{"compound": "Cd3MgSe2S2", "space_group": "Cmm2, #35", "method": "HISS", "remark": "doubtful: it includes the strain energy of another functional's geometry", "energy relative to the composition-weighted average of MgCd3S4 and MgCd3Se4 in their P-43m forms [meV per atom]": 6.673}